formula & case & theory & remark & lattice thermal conductivity perpendicular to the c axis at 300 K [W/(m K)] & c-axis lattice thermal conductivity κL at 300 K [W/(m K)] \\
\hline
4H-silicon carbide & magnesium interstitial defect, 4H structure, charge state +2, electron-phonon scattering not included, defect density 1e20 cm^-3 & r2SCAN + T-matrix and Boltzmann transport & this method missed its lab check on dopants that give free carriers; the defect's scattering is probably a little low & 284 & 245 \\